Simulation summary

Q: What does DFT-LDA give for LaKO2 (R-3m, no. 166)?
A: The computed minimum direct band gap is 3.590 eV.

Q: What does HSE06 hybrid DFT give for K2BaMo2O8 (R-3m)?
A: The computed minimum direct band gap is 6.132 eV.

Task: estimate the PET-OMat-S (machine-learned potential) result for Sn2Mn2Ca (I4/mmm, no. 139) (on the lattice of BaMn2Sn2).
Answer: lowest q = 0 optical phonon frequency ν_opt (minus sign if imaginary) 29.66 cm⁻¹

Task: estimate the r2SCAN meta-GGA result for Zn3GaCu2 (P-4m2, no. 115).
Answer: ρ(300 K) 6.7 μΩ·cm

Q: What does LDA (VWN) give for NbTa3N4 (P-6m2, no. 187)?
A: The DOS near E_F (about ±0.2 eV) is 0.065 states/eV per atom.

Task: estimate the LMBJ result for Fr2AsOF5 (I4mm).
Answer: electron effective mass m* 1.84 m_e

Task: estimate the r2SCAN meta-GGA result for In3ZrHf2Mg6 (C2/m, no. 12) (at 6 GPa) (remark: without LO-TO splitting).
Answer: maximum zone-center phonon frequency (no LO-TO splitting) 322 cm⁻¹

Q: What does HSE06 hybrid DFT give for MoV5 (P-3m1, no. 164) (+1.2% biaxial strain in the (0001) plane)?
A: The DOS near E_F (about ±0.2 eV) is 0.941 states/eV per atom and the mean in-plane stress σ_∥ (positive = tensile) is 3.135 GPa.